First-principles data

| Compound | Space group | System | Theory | Electron affinity [eV] |
|---|---|---|---|---|
| (010) BaAu2SnS4 surface | C2221 | outermost layer Ba, subsurface 2 S, from the bulk band edges | r²SCAN+rVV10 | 3.27 |